Hf5MoN6(10-10) surface (No. 189), 4.6 Å slab
functional: DFT (r2SCAN)
surface energy per unit area: 2.67 J/m^2

Pt2NiAg (P4/mmm), (110) surface, 5.8 Å film
functional: optPBE-vdW
remark: doubtful: it includes the strain energy of another functional's geometry
surface energy per unit area: 1.76 J/m^2